First-principles data

We ran r2SCAN+rVV10 on the sodium mercury chloride NaHgCl3 [Pnma] and found that its formation energy is -1.3 eV per atom.